1. Zn3Si2GeP6 (C2): hybrid DFT (HSE06) formation energy -0.31 eV/atom